W-Rh compound WRh₃ (space group P6₃/mmc, hexagonal)
functional: LDA
near-Fermi-level density of states (DOS, window half-width ≈ 0.4 eV): 0.717 states/eV per atom

InAl2N2As (space group Cm), C substituting for N (site 1 of 4), 1 in 12
functional: optB88-vdW
remark: doubtful: it includes the strain energy of another functional's geometry
substitutional energy: 2.6 eV

Ir-Rh-Pt compound IrRh₂Pt (space group P4/mmm, tetragonal), (110)-oriented surface, 9.6 Å slab
functional: HSEsol+SOC
near-Fermi-level density of states (DOS, window half-width ≈ 0.2 eV): 0.869 states/eV per atom

TiNbSb (space group P4/nmm)
functional: PET-OMat-S (machine-learned potential)
elastic stiffness constant C44: 71.18 GPa
Poisson's ratio (Voigt–Reuss–Hill average): 0.278
aggregate compressional wave velocity VP: 5.380 km/s
transverse acoustic velocity vT in polycrystalline form: 2.983 km/s
elastic Debye temperature θD: 371.6 K